Q: What does r²SCAN give for rhombohedral Zn₂GeO₄?
A: The dimensionless Fröhlich coupling strength for electrons is 1.59, the polaronic binding energy of a conduction electron is 90 meV, the e⁻ polaron eff. mass is 0.41 m_0, the hole polaron coupling constant (Froehlich alpha) is 6.56 and the averaged LO-phonon energy E_LO is 56 meV.

Q: What does r²SCAN give for monoclinic double perovskite Sr₂HoSbO₆?
A: The dimensionless Fröhlich coupling strength for electrons is 2.10, the polaronic binding energy of a conduction electron is 129 meV, the e⁻ polaron eff. mass is 0.63 m_0 and the averaged LO-phonon energy E_LO is 60 meV.

Q: What does r²SCAN+rVV10 and r²SCAN give for BaMgSbF (No. 129)?
A: The dimensionless Fröhlich coupling strength for electrons is 1.29, the polaronic binding energy of a conduction electron is 34 meV, the e⁻ polaron eff. mass is 0.45 m_0 and the averaged LO-phonon energy E_LO is 26 meV.

Task: estimate the r²SCAN result for TbBS₃ (No. 33).
Answer: dimensionless Fröhlich coupling strength for electrons 2.53, polaronic binding energy of a conduction electron 80 meV, e⁻ polaron eff. mass 3.2 m_0, hole polaron coupling constant (Froehlich alpha) 2.91, hole polaron stabilization energy 92 meV and h⁺ polaron eff. mass 5.4 m_0

Task: estimate the r²SCAN+rVV10 and r²SCAN result for LiBaAs (No. 187).
Answer: dimensionless Fröhlich coupling strength for electrons 0.879, polaronic binding energy of a conduction electron 19 meV, e⁻ polaron eff. mass 0.24 m_0, hole polaron coupling constant (Froehlich alpha) 1.09, hole polaron stabilization energy 23 meV and h⁺ polaron eff. mass 0.33 m_0

Task: estimate the r²SCAN result for Sb₆O₇(SO₄)₂ (No. 37).
Answer: dimensionless Fröhlich coupling strength for electrons 4.00, polaronic binding energy of a conduction electron 194 meV, e⁻ polaron eff. mass 3.0 m_0, hole polaron coupling constant (Froehlich alpha) 13.7 and averaged LO-phonon energy E_LO 46 meV

Q: What does r²SCAN give for In₃(PO₄)₂ (No. 220)?
A: The dimensionless Fröhlich coupling strength for electrons is 6.21, the hole polaron coupling constant (Froehlich alpha) is 7.46 and the averaged LO-phonon energy E_LO is 34 meV.

Task: estimate the r²SCAN result for Ba3ZnSb2O9 (P63/mmc).
Answer: dimensionless Fröhlich coupling strength for electrons 2.00, polaronic binding energy of a conduction electron 100 meV, e⁻ polaron eff. mass 0.48 m_0 and averaged LO-phonon energy E_LO 49 meV

Q: What does r²SCAN give for Mg₂VN₃ (No. 36)?
A: The dimensionless Fröhlich coupling strength for electrons is 1.37, the polaronic binding energy of a conduction electron is 127 meV, the e⁻ polaron eff. mass is 1.8 m_0, the hole polaron coupling constant (Froehlich alpha) is 1.71, the hole polaron stabilization energy is 159 meV and the h⁺ polaron eff. mass is 3.0 m_0.

Q: What does r²SCAN give for BaTiTeO6 (P312)?
A: The dimensionless Fröhlich coupling strength for electrons is 3.22, the polaronic binding energy of a conduction electron is 187 meV, the e⁻ polaron eff. mass is 1.9 m_0 and the averaged LO-phonon energy E_LO is 58 meV.

Q: What does r²SCAN give for Sr3BCNCl2 (Pnma)?
A: The dimensionless Fröhlich coupling strength for electrons is 2.33, the polaronic binding energy of a conduction electron is 96 meV, the e⁻ polaron eff. mass is 1.0 m_0 and the averaged LO-phonon energy E_LO is 40 meV.

Q: What does r²SCAN give for HfTiO₄ (No. 2)?
A: The dimensionless Fröhlich coupling strength for electrons is 4.63, the hole polaron coupling constant (Froehlich alpha) is 2.78, the hole polaron stabilization energy is 239 meV, the h⁺ polaron eff. mass is 3.7 m_0 and the averaged LO-phonon energy E_LO is 82 meV.